Computed values

Task: estimate the r²SCAN result for orthorhombic NbO(PO4) (Pna2_1, No. 33).
Answer: e33,max 3.75 C/m2, maximum longitudinal piezoelectric strain coefficient 24.2 pC/N, g33,max 20.9 mV m/N, largest shear piezoelectric strain constant 31.7 pC/N, hydrostatic piezoelectric coefficient dh 5.3 pC/N and largest squared coupling factor of the longitudinal thickness mode 6.6 %